compound  symmetry  case  method  remark  result
reaction Mo(CH2CHCH2)Cp(CO)2* → MoCp(CO)2* + CH2CHCH2* on Mo(321) precovered with 1.8 CH2CHCH2 per nm²  -  lateral cell area: 1.67 nm²  optB88-vdW//rev-vdW-DF2  the same calculation in rev-vdW-DF2 missed its lab check on clean surfaces' barriers; the barrier may be far too high, as the path may not begin at the reactant's lowest pose; the layer rearranges into a higher form than its reference, and a lower one may exist; the search may have missed a lower arrangement of the layer; the clean surface was searched harder than the layer; the saddle is mainly another motion than the bond's breaking; the clean surface's value is doubtful; it binds differently on the clean surface  change in transition-state energy from the clean surface, with both energies relative to the gas 0.90 eV
tetragonal SrTiO3  I4/mcm  Pd on Ti's site, net spin 1 μB at charge -1 and 2 μB at charge -2  r2SCAN  depends on the cell's size; may include a distortion of the host itself; such values missed their lab check  relaxation energy in charge state -1, from the equilibrium geometry of charge state -2 0.98 eV; Huang–Rhys factor on the q = -1 potential energy surface, starting from the q = -2 structure 26; effective phonon frequency ħΩ for charge state -1 in the -1/-2 configuration coordinate diagram 30 meV; effective phonon frequency ħΩ for charge state -2 in the -1/-2 configuration coordinate diagram 31 meV; PL band width W(0 K) for hole capture by the -2 state 0.49 eV
non-crystalline In-Zn oxide of metal composition In:Zn = 1:5  -  O atom (bonded to 2 In and 2 Zn; 3.06 Å from the defect) at an O vacancy (charge 0; the missing O was bonded to 2 In and 2 Zn; nearest metals In at 1.2 Å, Zn at 2.0 Å, In at 2.5 Å, Zn at 2.7 Å and Zn at 3.6 Å)  LAK on r²SCAN geometries  such values missed their lab check; a learned potential made the glass; the sign means little, as η is near 1  nuclear quadrupole coupling constant C_Q of ¹⁷O 1.72 MHz
magnesia (MgO)  Fm-3m  substitutional N impurity at the O site, spin state with total moment 1 μB for defect charge +2 and 2 μB for defect charge +1  HISS  one charge is never the lowest (negative U); a lower electronic state was found; such values missed their lab check  photon energy of vertical emission on electron capture at charge +2, if radiative 1.00 eV; E$_{opt}$ (vertical), hole photoionization to the valence band from charge +2 6.81 eV
zinc-blende gallium(III) phosphide  -  defect pair of a substitutional N impurity at the P site and H at an interstitial site, charge state +1, C_3v symmetry  PBEsol at r²SCAN's lattice  -  bond length r(N–H) at the defect centre (64-site cell, one-point Brillouin-zone sampling) 1.038 Å
HfSiO4  I41/amd  La on Hf's site next to a vacancy of O, charge 0, spin 1/2, about Cs symmetry, nucleus: Hf with 8 O at 2.09 to 2.27 Å, 3.62 Å from the atom with the most spin  r²SCAN on HSE06 geometries  this charge is never the stable one  Voronoi atomic spin population ρ 0.010 electrons
aluminum- and tantalum-codoped Hf$_{0.5}$Zr$_{0.5}$O$_2$, space group Pbcn (No. 60), cation-site fractions 6.25% Al and 6.25% Ta  -  in-plane lattice fixed to the polar phase's (001) plane at 0% biaxial strain, most stable orientation of this phase, one Hf$_{14}$Zr$_{14}$Al$_2$Ta$_2$O$_{64}$ special quasirandom structure  r²SCAN+rVV10  not checked against measurements  shortest axis of the pseudocubic unit cell 4.998 Å; pseudocubic lattice parameter b$_{pc}$, with a$_{pc}$ ≤ b$_{pc}$ ≤ c$_{pc}$ 5.252 Å; long-axis lattice parameter of the pseudocubic cell 5.549 Å
amorphous In-Ga-Zn-O (In:Ga:Zn = 2:3:1)  -  O atom (neighbours Ga at 1.83 Å (which has 4 O), Ga at 1.86 Å (5 O), Zn at 2.24 Å (4 O)), pristine, quenched model 2, 1 eV broadening, energies calibrated against the measured ZnO peak  r²SCAN with half a core hole  not checked against measurements; a learned potential made the glass  absolute height of the 1st of 2 peaks in the oxygen K-edge absorption spectrum 1.05 Mb; O K-edge XAS peak cross-section (peak 2 of 2) 1.24 Mb
clean InP(110)  -  N atom (in C6H18N3Sn; bonded to 2 C and Sn, and to In of the surface; one of 2 alike) of reacted Sn(NMe2)4 (split into C6H18N3Sn (on In) and C2H6N (on P)), surface coverage 0.68 nm⁻²  r²SCAN on r²SCAN+rVV10 geometries  other products may be lower  ground-state Bader charge of N -1.22 e; net Bader charge of the core-ionized nitrogen atom, core-hole charge included -1.19 e; adsorbate's uptake of Bader electrons in response to core ionisation (overstates the charge transfer) 0.28
copper (Cu)  Fm-3m  adsorbed P* on the (111) facet, unreconstructed vicinal (557), A steps (close-packed, square microfacet), 12.4 Å terraces, P in the hcp hollow at the step, one per 7.6 Å of step, bonded to 1 terrace and 2 step-edge Cu  PBEsol  -  height relative to the unrelaxed step edge 1.49 Å; signed horizontal distance from the ideal, unrelaxed step edge (downhill positive) -0.76 Å; d$_{min}$(P-Cu) 2.18 Å
niobium disilicide (NbSi$_2$)  P6$_2$22  unsupported (10-11) film with a thickness of 0.43 nm, made, 11 atomic layers, symmetric Si termination, as-cut d$_{12}$ = 0.67 Å to the subsurface Si layer  RPBE on rescaled r²SCAN geometries  this method missed its lab check on elements' work functions; the relaxation wasn't fully converged  workfunction ϕ 4.72 eV
a-SiO$_2$ with F at an areal density of 4.1 × 10¹⁴ cm⁻²  -  etch step (*O)SiF3 + COF2(g) → *OCOF + SiF4(g) (COF2 breaking the last Si-O back bond; once the site has reacted with 2 HF), surface Si with pre-reaction bonds to F of 1.56, 1.57 and 1.57 Å and to O of 1.60 Å, of which the 1.60 Å one breaks, lateral cell area 1.45 nm²  r²SCAN+rVV10  one patch of a glass that a learned potential made; one site of one small amorphous model; the surface is metastable, as it has a lower form  change in outward dipole moment per cell from the initial surface to the transition state 0.01 e Å; dipole moment change Δμ$_z$ per cell (z pointing out of the surface, after minus before the step, any volatile product removed) -0.14 e Å
Ni(dmap)2 adsorbed on Ni/Si-terminated NiSi(111) precovered with 2.6 N(CH3)2 per nm²  -  1.54 nm² cell, dmap: 1-dimethylamino-2-propoxide  RPBE//rev-vdW-DF2  the same calculation in rev-vdW-DF2 missed its lab check on clean surfaces; the layer rearranges into a higher form than its reference, and a lower one may exist  energy of adsorption (negative = exothermic) 0.47 eV
fluorinated (111) surface of bixbyite Y$_2$O$_3$ with 3.1 bridging F atoms per nm², following adsorption of 1.0 HF per nm²  -  removal of one surface atom as H2O(g), A = 1.94 nm² per surface cell  rev-vdW-DF2//r²SCAN+rVV10  not checked against measurements; an upper bound  minimum removal energy over the sites sampled, any ligands coming from the surface 4.01 eV
Pd2Si  P-62m  Sb on Si's site, the lowest of the inequivalent sites  RPBE on r²SCAN geometries  not checked against measurements  heat of solution of antimony (references: bulk Sb and bulk Si) 0.76 eV
m-hafnia  -  defect pair of a substitutional Mg impurity at the Hf site and a substitutional W impurity at the Hf site, defect charge +1, electron spin 1/2, point symmetry ~C1  HSE06  this charge is never the stable one  N↑ − N↓ summed over all Hf atoms -0.02 electrons; N↑ − N↓ summed over all Mg atoms 0.00 electrons; N↑ − N↓ summed over all O atoms 1.03 electrons; N↑ − N↓ summed over all W atoms 0.00 electrons
otherwise H-passivated Si(001)-(2 × 1) surface  -  reaction CH3* + H* → CH4(g) (recombinative desorption) at facing atoms of two dimer rows (Si-CH3 and Ge-H), lateral cell size 2.36 nm²  r²SCAN+rVV10  this method missed its lab check on barriers  activation energy 2.67 eV; reverse barrier from the adsorbed products 0.96 eV
WOF on Si-terminated tetragonal WSi$_2$(112) with 9.6 preadsorbed O atoms per nm²  -  lateral cell area: 1.24 nm²  optB88-vdW//rev-vdW-DF2  the same calculation in rev-vdW-DF2 missed its lab check on clean surfaces; the surface itself rearranges; the layer rearranges into a higher form than its reference, and a lower one may exist; the layer has a lower arrangement that the search missed; the search may have missed a lower arrangement of the layer; may include a further rebuilding of the surface  energy of adsorption (negative = exothermic) -5.66 eV
HF-mediated scission, with H$_3$O⁺ present, of the Ge-Ge σ bond in Ge(OH)$_3$-GeH$_3$ in water (cluster model of germanium)  -  explicit solvation by 3 extra waters, 1 molar etchant in preassociated form, associative channel  LC-ωPBE-D3(BJ)/SMD//B3LYP-D4  this method missed its lab check; the change with temperature is unreliable; ωB97M-V's barriers for Ge and SiGe are far above those from measured etch rates  log₁₀(k$_{TST}$/s⁻¹) per bond (80 °C, [preassociated etchant] = 1 M) -17.8
wurtzite gallium(III) nitride  -  defect pair of a substitutional Al impurity at the Ga site and the N vacancy, spin state with total moment 1 μB for defect charge +2 and 0 μB for defect charge +1  HSE06  one charge is never the lowest (negative U); the pair isn't bound at some charges; such values missed their lab check  relaxation energy in charge state +2, from the equilibrium geometry of charge state +1 0.84 eV; Huang–Rhys factor on the q = +2 potential energy surface, starting from the q = +1 structure 32; effective phonon frequency ħΩ for charge state +2 in the +2/+1 configuration coordinate diagram 23 meV; relaxation energy in charge state +1, from the equilibrium geometry of charge state +2 0.97 eV; Huang–Rhys factor on the q = +1 potential energy surface, starting from the q = +2 structure 33; effective phonon frequency ħΩ for charge state +1 in the +2/+1 configuration coordinate diagram 26 meV
rutile (titania)  -  defect pair of a substitutional Mg impurity at the Ti site and a substitutional Mg impurity at the Ti site, charge -1, spin 1/2, about C1 symmetry, nucleus: Mg with 6 O at 1.98 to 2.25 Å, part of the defect, 2.96 Å from the atom with the most spin  r²SCAN on HSE06 geometries  this charge is never the stable one  ²⁵Mg quadrupolar coupling constant C$_Q$ 8.21 MHz; Voronoi atomic spin population ρ 0.007 electrons
InMe3 adsorbed on fluorinated monoclinic ZrO2(001), with 7.5 bridging F per nm²  -  non-dissociative adsorption, θ = 0.93 nm⁻²  ωB97M-V//r²SCAN+rVV10  not checked against measurements  adsorption energy, defined as E(adsorbate/surface) − E(surface) − E(free adsorbate) -1.13 eV
gaseous Se(tBu)2  -  name: bis(tert-butyl)selenium  ωB97M-V//ωB97X-D3(BJ)  not checked against measurements  adiabatic ionization energy 7.66 eV
non-crystalline In-Zn oxide of metal composition In:Zn = 5:1  -  O atom (bonded to 3 In and 1 Zn; 2.99 Å from the defect) at interstitial H (charge -1; as H on metal; nearest metals In at 1.9 Å, In at 1.9 Å, In at 3.2 Å, In at 3.2 Å and In at 3.5 Å)  LAK on r²SCAN geometries  such values missed their lab check; a learned potential made the glass; usually not the lowest form at this charge; includes a lasting rearrangement of the glass  nuclear quadrupole coupling constant C_Q of ¹⁷O 2.93 MHz
β-Ga2O3 (C2/m) with V on 4.17% of the Ga sites (1.6×10²¹ cm⁻³)  -  periodic array of neutral dopants, site beside 6 O, at the undoped r2SCAN lattice, site symmetry m, no spin-orbit coupling  TASK on r²SCAN geometries  not checked against measurements  calculated average energy of the lowest in-gap majority-spin V d state, referenced to the valence band maximum 2.36 eV; calculated bottom of the lowest majority-spin V d level in the gap (above the valence band edge) 2.34 eV; calculated upper bound of the lowest majority-spin V d level within the band gap, measured from the VBM 2.38 eV; lowest majority-spin V-d gap level occupancy 100 %; share on V of the lowest majority-spin V d level in the gap 88 %
tantalum mononitride (TaN)  P-62m  Ar at an interstitial site, p(Ar) = 1 bar, compound formation neglected  r²SCAN+rVV10 on rescaled r²SCAN geometries  not checked against measurements; the small cell strains the interstitial, raising its energy  log10 of the argon solubility (atoms per host atom) at 100 °C -185.7; log10 of the argon solubility (atoms per host atom) at 400 °C -106.4; log10 of the argon solubility (atoms per host atom) at 800 °C -69.6
aqueous conversion of [Hf(C2O4)2(OH)2(H2O)]²⁻ (pentagonal bipyramidal, singlet, ligand bound by 4 carboxyl O) to [Hf(C2O4)2(OH)2]²⁻ (octahedral, singlet, ligand bound by 4 carboxyl O)  -  balanced by liquid water; ligand, in any protonation state: oxalate  r²SCAN-D4/SMD//B3LYP-D4 with no outer waters  not checked against measurements  ΔG⦵ at 25 °C -1.8 kJ mol⁻¹
Co substituting for Ni at the Σ3 (111)[1-10] symmetric tilt grain boundary in CsCl-type NiAl  -  1.76 solute atoms per nm²  r2SCAN  not checked against measurements  segregation energy relative to the equivalent site in bulk NiAl (negative if bound), most stable site -0.06 eV
parallel bilayer of MoSi$_2$N$_4$ sliding from AbBcBbA BcCaCcB to AbBcBbA CaAbAaC stacking  -  ε$_{xx}$ = ε$_{yy}$ = -4%, atomic planes listed from the bottom, A/B/C for anions and a/b/c for cations  rev-vdW-DF2  not checked against measurements  shear-type domain boundary energy (Frenkel-Kontorova) 1.389 eV/nm; tensile domain wall energy (Frenkel-Kontorova model) 2.420 eV/nm; tensile domain wall width (Frenkel-Kontorova model) 14.89 nm
fluorite calcium fluoride  -  substitutional Ba impurity at the Ca site  DD-RSH-CAM  the host's gap may be too wide; the carriers may be the host's own  transition level ε(0/-1) measured from the VBM 12.36 eV; transition level ε(0/-1) measured down from the CBM 0.98 eV
O-vacancy defect with NH added, near the a-La$_2$O$_3$/a-SiO$_2$ heterointerface  -  0.5 Å from interface 1 on the amorphous La$_2$O$_3$ side  HSE06  one site in one model  net spin magnetic moment in charge state +1 1 μ_B; maximum Hirshfeld spin moment on a single atom (O), charge state +1 0.47 μ_B
aqueous oxidation of the Si-Ge bond of SiH2-Ge on an edge of a ten-atom cage cut from silicon and capped with H, as on a (100) face, with Si elsewhere (a cluster model of SiGe) by peracetic acid  -  explicit solvation by 3 extra H2O, etchant conc. 1 M, nonconcerted oxidation, alternate mechanism to the lowest found  r²SCAN-D4/SMD//B3LYP-D4  this method missed its lab check; ωB97M-V's barriers for Ge and SiGe are far above those from measured etch rates  activation free energy at 25 °C (largest rise from the reactants or any earlier minimum) 72.3 kJ mol⁻¹